First-principles data

According to MGGAC, WAlSe₄ [C2/m] has a reflectance at 589 nm of 39.53 %, a refractive index at 589 nm of 3.001, an extinction coefficient at 589 nm of 1.961, a refractive index at 193 nm of 2.204 and an extinction coefficient at 193 nm of 1.765.

According to SCAN+rVV10, V₄Mo₃Rh [P4/mmm] has a reflectance at 589 nm of 63.62 %, a refractive index at 589 nm of 3.272, an extinction coefficient at 589 nm of 4.211, a refractive index at 193 nm of 0.843 and an extinction coefficient at 193 nm of 2.878.

At the r2SCAN level, Zr2MnNi2 [Immm] shows a reflectance at 589 nm of 57.41 %, a refractive index at 589 nm of 3.234, an extinction coefficient at 589 nm of 3.528, a refractive index at 193 nm of 1.155 and an extinction coefficient at 193 nm of 2.067.

At the r2SCAN level, Ca₃Sc₂O₇ [I4/mmm] shows a reflectance at 589 nm of 1.270 %, a refractive index at 589 nm of 1.048, an extinction coefficient at 589 nm of 0.227, a refractive index at 193 nm of 2.624 and an extinction coefficient at 193 nm of 0.806.

According to MS0, Hf2Ir2Co2InPb [P-4m2] has a reflectance at 589 nm of 47.01 %, a refractive index at 589 nm of 4.839, an extinction coefficient at 589 nm of 1.560, a refractive index at 193 nm of 1.750 and an extinction coefficient at 193 nm of 2.624.

According to HSE06+BSE, LuNbO₄ [I4₁/amd] has a reflectance at 589 nm of 11.38 % and a refractive index at 589 nm of 2.018.

At the rev-vdW-DF2 level, TiNb3O8 [P-3m1] shows a reflectance at 589 nm of 6.709 %, a refractive index at 589 nm of 1.699, an extinction coefficient at 589 nm of 0.021, a refractive index at 193 nm of 2.424 and an extinction coefficient at 193 nm of 1.217.

At the OFR2 level, MgVO₃ [Cmcm] (-3% (010) biaxial strain) shows a reflectance at 589 nm of 16.34 %, a refractive index at 589 nm of 2.184, an extinction coefficient at 589 nm of 0.552, a refractive index at 193 nm of 2.095 and an extinction coefficient at 193 nm of 1.010.

According to PBEsol, BaLa₂PdO₅ [P4/mbm] has a reflectance at 589 nm of 20.10 %, a refractive index at 589 nm of 2.626, an extinction coefficient at 589 nm of 0.000, a refractive index at 193 nm of 2.139 and an extinction coefficient at 193 nm of 1.139.

According to MVS, SnMoSe₄ [Cm] (pressure: 8 GPa) has a reflectance at 589 nm of 49.47 %, a refractive index at 589 nm of 3.354, an extinction coefficient at 589 nm of 2.755, a refractive index at 193 nm of 2.106 and an extinction coefficient at 193 nm of 2.168.

At the PBEsol level, CePtSi [I4₁md] shows a reflectance at 589 nm of 55.76 %, a refractive index at 589 nm of 2.387, an extinction coefficient at 589 nm of 3.180, a refractive index at 193 nm of 1.539 and an extinction coefficient at 193 nm of 1.905.

At the HSE06+BSE level, RbAlS₂ [Immm] shows a reflectance at 589 nm of 11.81 % and a refractive index at 589 nm of 2.047.

At the PBEsol level, antiperovskite Ti₃InN shows a reflectance at 589 nm of 55.53 %, a refractive index at 589 nm of 4.633, an extinction coefficient at 589 nm of 3.153, a refractive index at 193 nm of 1.241 and an extinction coefficient at 193 nm of 2.381.

According to rev-vdW-DF2, ZrOTe [P6₃mc] has a reflectance at 589 nm of 40.89 %, a refractive index at 589 nm of 3.554, an extinction coefficient at 589 nm of 1.820, a refractive index at 193 nm of 1.674 and an extinction coefficient at 193 nm of 1.975.

At the r2SCAN level, HfCuSi [Pnma] shows a reflectance at 589 nm of 48.80 %, a refractive index at 589 nm of 3.588, an extinction coefficient at 589 nm of 2.643, a refractive index at 193 nm of 1.957 and an extinction coefficient at 193 nm of 2.364.

According to r2SCAN, In5BAs6 [Pm] (-1% biaxial strain in the (001) plane) has a reflectance at 589 nm of 37.20 %, a refractive index at 589 nm of 3.820, an extinction coefficient at 589 nm of 1.048, a refractive index at 193 nm of 1.285 and an extinction coefficient at 193 nm of 2.505.

According to AM05, ScAuGa [P-6m2] has a reflectance at 589 nm of 49.05 %, a refractive index at 589 nm of 2.648, an extinction coefficient at 589 nm of 2.735, a refractive index at 193 nm of 1.234 and an extinction coefficient at 193 nm of 2.211.

According to PBEsol, CaCu₂Si₂ [I4/mmm] (pressure: 16 GPa) has a reflectance at 589 nm of 40.74 %, a refractive index at 589 nm of 2.241, an extinction coefficient at 589 nm of 2.150, a refractive index at 193 nm of 1.399 and an extinction coefficient at 193 nm of 1.971.

According to r2SCAN, TiRuNi₂Si₅ [P3m1] has a reflectance at 589 nm of 50.46 %, a refractive index at 589 nm of 3.980, an extinction coefficient at 589 nm of 2.708, a refractive index at 193 nm of 2.044 and an extinction coefficient at 193 nm of 2.646.

According to PBEsol, CaMgGe [P6̄2m] (uniaxial [0001] strain of +2.4%) has a reflectance at 589 nm of 60.63 %, a refractive index at 589 nm of 4.246, an extinction coefficient at 589 nm of 3.953, a refractive index at 193 nm of 0.761 and an extinction coefficient at 193 nm of 1.790.

According to PBEsol, K₂BaPtO₄ [I4̄m2] ((001) in-plane biaxial strain of +2%, no out-of-plane cell relaxation) has a reflectance at 589 nm of 10.87 %, a refractive index at 589 nm of 1.372, an extinction coefficient at 589 nm of 0.729, a refractive index at 193 nm of 2.350 and an extinction coefficient at 193 nm of 1.148.

At the PBEsol level, ScAl₂C₆ [P6/mmm] (with the lattice vectors of ScAl₂B₆) shows a reflectance at 589 nm of 74.95 %, a refractive index at 589 nm of 2.593, an extinction coefficient at 589 nm of 5.338, a refractive index at 193 nm of 1.436 and an extinction coefficient at 193 nm of 2.200.

According to r2SCAN, SrBi₂NbO₆ [R3] has a reflectance at 589 nm of 14.79 %, a refractive index at 589 nm of 2.169, an extinction coefficient at 589 nm of 0.374, a refractive index at 193 nm of 1.916 and an extinction coefficient at 193 nm of 1.684.

At the MS2 level, CaW₂O₆ [P3̄1m] shows a reflectance at 589 nm of 8.112 %, a refractive index at 589 nm of 1.796, an extinction coefficient at 589 nm of 0.008, a refractive index at 193 nm of 1.816 and an extinction coefficient at 193 nm of 0.633.

At the r2SCAN level, AlAg [Pmma] shows a reflectance at 589 nm of 68.77 %, a refractive index at 589 nm of 3.591, an extinction coefficient at 589 nm of 4.992, a refractive index at 193 nm of 0.837 and an extinction coefficient at 193 nm of 1.497.

At the PBEsol level, Hf3Mn2Ag [P4/mmm] shows a reflectance at 589 nm of 55.46 %, a refractive index at 589 nm of 3.975, an extinction coefficient at 589 nm of 3.309 and a refractive index at 193 nm of 1.294.

According to r2SCAN, VInO₃ [P6₃/mmc] (with the lattice vectors of VGaO₃) has a reflectance at 589 nm of 10.98 %, a refractive index at 589 nm of 1.984, an extinction coefficient at 589 nm of 0.108, a refractive index at 193 nm of 2.383 and an extinction coefficient at 193 nm of 0.966.

At the SCAN level, Sr₂MgAg₄Ga₃ [P4̄m2] shows a reflectance at 589 nm of 69.94 %, a refractive index at 589 nm of 1.422, an extinction coefficient at 589 nm of 3.613, a refractive index at 193 nm of 0.987 and an extinction coefficient at 193 nm of 1.637.

According to r2SCAN, Sr₂InAg₄Ga₃ [P4̄m2] (remark: doubtful) has a reflectance at 589 nm of 76.78 % and an extinction coefficient at 589 nm of 4.149.

At the PBEsol level, LaTiAl₂O₆ [P3̄m1] shows a reflectance at 589 nm of 13.26 %, a refractive index at 589 nm of 2.143, an extinction coefficient at 589 nm of 0.069, a refractive index at 193 nm of 2.257 and an extinction coefficient at 193 nm of 0.936.

At the LDA level, simple cubic BaBiO₃ shows a reflectance at 589 nm of 8.944 %, a refractive index at 589 nm of 1.800, an extinction coefficient at 589 nm of 0.260, a refractive index at 193 nm of 2.223 and an extinction coefficient at 193 nm of 1.451.

At the PBEsol level, TaAs₂ [C2/m] (applied [010]–[001] shear of +2.25%) shows a reflectance at 589 nm of 49.03 %, a refractive index at 589 nm of 4.835, an extinction coefficient at 589 nm of 1.975, a refractive index at 193 nm of 1.718 and an extinction coefficient at 193 nm of 2.720.